Task: estimate the PET-MAD-S 1.6+D3(BJ) (machine-learned potential) result for SrZnNBr in R3̄m (remark: without LO-TO splitting).
Answer: highest zone-center phonon 488 cm⁻¹

Q: What does PBEsol give for ordered Ga₀.₅Al₀.₅N in P4/mmm (+3% axial strain along [100] at fixed cross-section) (remark: without LO-TO splitting)?
A: The highest zone-center phonon is 629 cm⁻¹.

Task: estimate the HISS result for Al₃Ga₂Sb₂As₃ in Cm (+1% (001) biaxial strain).
Answer: theoretical band gap 1.72 eV

Task: estimate the r²SCAN+rVV10 result for HfZrSe₃Te in P3m1.
Answer: lowest optical phonon at the zone centre (negative if imaginary) 22.68 cm⁻¹

Task: estimate the HSE06 result for AgCd₂AlTe₄ in I4̄2m (-1.5% (001) biaxial strain) (remark: without LO-TO splitting).
Answer: highest zone-center phonon 304 cm⁻¹

Q: What does r2SCAN give for AgZnAsO₄ in I4̄ (biaxially strained by +1.5% in the (001) plane, cell otherwise fixed)?
A: The static dielectric constant is 8.2.

Q: What does r2SCAN give for RbTl3Si2Se6 in P1?
A: The mean electronic relative permittivity is 5.898 and the long-wavelength refractive index (mean over directions) is 2.429.

Q: What does PBEsol give for half-Heusler HfCoBi (remark: without LO-TO splitting)?
A: The highest zone-center phonon is 222 cm⁻¹.

Q: What does r2SCAN give for SnC (tin carbide) in Imm2?
A: The volume is 16.4 Å³ per atom.

Task: estimate the PET-OMAD-S (machine-learned potential) result for ZnMoPt₆ in P4/mmm.
Answer: shear modulus (Hill average) 95.99 GPa, Young's modulus (Hill average) 255.5 GPa, elastic constant C11 349.2 GPa, elastic constant C12 202.7 GPa, elastic constant C13 205.1 GPa and elastic constant C33 341.0 GPa

Q: What does HSE06 give for YInSc2Al2N6 in Cm?
A: The highest zone-centre vibration of the computed cell is 702.1 cm⁻¹ and the energy of mixing from YScAlN3 and InScAlN3 in the C2/m structure is -1.006 meV/atom.

Q: What does r2SCAN give for MnCuPtAu in Pmmm?
A: The volume is 14.7 Å³ per atom.

Task: estimate the MACE-MPA-0 (machine-learned potential) result for Zr₂TaAuN in P4/mmm.
Answer: shear modulus (Hill average) 70.83 GPa, Young's modulus (Hill average) 188.1 GPa, elastic constant C11 283.5 GPa, elastic constant C12 98.06 GPa, elastic constant C13 133.6 GPa and elastic constant C33 363.8 GPa

Task: estimate the MACE-MPA-0 (machine-learned potential) result for ordered Ta₀.₅Nb₀.₅ in Fd3̄m.
Answer: bulk modulus 174 GPa

Q: What does PBEsol give for CoGe₂ (cobalt digermanide) in Pnnm?
A: The density of states within about 0.2 eV of the Fermi level is 0.516 states/eV per atom, the Drude plasma energy (mean over directions) is 4.471 eV, the resistivity times mean free path, ρλ (mean over directions) is 13.19 10⁻¹⁶ Ω m² and the energy relative to the I4/mcm structure is 81.82 meV/atom.

Task: estimate the HSE06 result for Fe₄As₃PTe₄ in P1.
Answer: highest zone-centre vibration of the computed cell 405.5 cm⁻¹ and energy of mixing from FePTe and FeAsTe in the P21/c structure 5.834 meV/atom

Task: estimate the HSE06 result for Cd₂Ge₂AsP₃ in C2 (-1% strain applied along the [100] axis).
Answer: lattice constant a 12.25 Å, lattice constant b 5.822 Å, lattice constant c 5.844 Å, density 4.840 g/cm³, mean distance to the nearest neighbour 2.402 Å and shortest distance from As to its first shell of neighbours 2.427 Å

Task: estimate the SevenNet-l3i5+D3(BJ) (machine-learned potential) result for ordered Mg₀.₇₅Cd₀.₂₅O in P3m1.
Answer: volume 13.1 Å³ per atom

Q: What does PBEsol give for TaMoC₂ in R3m?
A: The phonon-limited resistivity at 300 K is 23.1 μΩ cm.

Task: estimate the SOGGA result for Mg3BeSe4 in P-43m.
Answer: mean electronic relative permittivity 5.212, long-wavelength refractive index (mean over directions) 2.283 and birefringence (extraordinary less ordinary index) 0.000

Q: What does PBEsol+U give for ZnCrP₂O₇ in P1?
A: The largest spin moment on one atom is 3.749 μB.

Q: What does HSE06 give for KLa₂NbO₆ in C2/m (-1% (001) biaxial strain)?
A: The longest distance from K to its first shell of neighbours is 3.007 Å and the strain normal to the (001) plane is 0.856 %.

Q: What does PET-MAD-S 1.6 (machine-learned potential) give for La₂Ag₃AuSi₄ in C222 (under an applied pressure of 4.5 GPa)?
A: The lowest optical phonon at the zone centre (negative if imaginary) is 74.98 cm⁻¹.

Task: estimate the vdW-DF2 result for Ca2HgZnSe4 in R3m.
Answer: theoretical band gap 0.30 eV